Computed values

We ran SCAN on HfZrO4 in P21/c and found that its volume is 12.6 Å³ per atom.

When monoclinic Nb6C5 is calculated with r²SCAN, the crystal density is 7.62 g/cm3, the energy above the convex hull of competing phases is -64 meV atom⁻¹, the atomisation energy per atom is 7.66 eV per atom and the N(E_F) is 0.36 per eV per atom.